Computed values

Crystal	Case	Theory	Remark	Result
lone scandium atom on a free-standing one-layer 1H-TaS$_2$ membrane with one missing S atom in the top face	-	r2SCAN+rVV10 on rev-vdW-DF2 geometries	this method missed its lab check; noisy, as this method makes the sheet falsely magnetic; a site away from the opening is lower	adsorption energy at the most stable site, relative to the isolated atom (positive = bound) 5.60 eV; most favorable site energy, adatom on the perfect sheet as reference 0.66 eV
Al$_2$O$_3$ glass	one Ar atom, static, min.-energy site, 1 cell, d(center–nearest atom) = 2.51 Å in pristine glass, min. contact d(Ar···O) = 2.69 Å	r2SCAN+rVV10	a learned potential made the glass	highest harmonic frequency of the guest (host atoms fixed) 200 cm^-1; ω$_{harm}$ of the guest (2nd highest mode, fixed host) 160 cm^-1; harmonic vibrational frequency of the guest's 3rd highest mode with the glass atoms frozen 150 cm^-1
a-HfO$_2$ with a surface OH coverage of 6.7 per nm²	tetrakis(dimethylamido)hafnium adsorbed on a full inhibitor layer of hexamethyldisilazane (bound by SiMe3(NHSiMe3) + H* → SiC3H9* + SiC3H11N; 2.5 per nm²), less one molecule per cell,, at a gas pressure of 10 Pa, in a 1.19 nm² simulation cell	transition-state theory on HSE06-D3(BJ)//r2SCAN+rVV10	not checked against measurements; one patch of a glass that a learned potential made; with estimated vibrations	log10 of the equilibrium fractional coverage by the intact molecule at 250 °C, ignoring reactions -4.3
amorphous InGaZnO4 of low density (5.53 g/cm³)	In atom (neighbours O at 2.07, 2.12, 2.18 and 2.34 Å; nearest metal Ga at 3.28 Å; 2.12 Å from the defect) with the most spin in its sphere at an O vacancy holding one H (charge 0; as H on metal; the missing O was bonded to 4 In; nearest metals In at 2.1 Å, In at 2.2 Å, In at 2.6 Å, In at 2.7 Å and Ga at 3.6 Å)	r²SCAN	a learned potential made the glass; this form is never the stable one in HSE06	spin-up minus spin-down s-electron count in the atomic PAW sphere 0.091 electrons; p component of the local spin magnetization in the PAW sphere 0.084 electrons; d-projected spin population within the atomic PAW sphere 0.008 electrons